formula & symmetry & method & result \\
\hline
ZnHfSc₂N & P4/mmm, No. 123 & DFT (r2SCAN) & ⟨V_Bader⟩(Sc) 11.6 Å³; ⟨V_Bader⟩(Hf) 17.9 Å³; ⟨V_Bader⟩(Zn) 29.1 Å³; ⟨V_Bader⟩(N) 13.2 Å³ \\
C₁₇H₁₄O₂ & Cc, No. 9 & r2SCAN+rVV10 & ⟨V_Bader⟩(C) 10.7 Å³; ⟨V_Bader⟩(H) 5.9 Å³; ⟨V_Bader⟩(O) 17.9 Å³ \\
ZnSrSb₂ & Pnma, No. 62 & r2SCAN+rVV10 & ⟨V_Bader⟩(Sr) 20.1 Å³; ⟨V_Bader⟩(Zn) 16.9 Å³; ⟨V_Bader⟩(Sb) 36.7 Å³ \\
Rb2ReH9 & P-62m & DFT (r2SCAN) & ⟨V_Bader⟩(Rb) 29.2 Å³; ⟨V_Bader⟩(Re) 13.4 Å³; ⟨V_Bader⟩(H) 9.9 Å³ \\